Computed values

| compound | symmetry | functional | result |
|---|---|---|---|
| SrMnCl4 | I4_1/amd | r2SCAN+U+rVV10 | volume 30 Å³ per atom |
| Y2MgRh2 | C2/c | r2SCAN | reflectance (450 nm) 52 %; reflectance (550 nm) 49 %; reflectance (633 nm) 51 %; reflectance (650 nm) 51 % |